1. interstitial O at the (112)[1-10] symmetric tilt grain boundary in C11b MoSi2, 1.22 solute atoms/nm²: GGA-PBEsol (remark: not checked against measurements) E_seg at the most stable site vs. the same site type in bulk MoSi2 (negative if bound) -1.56 eV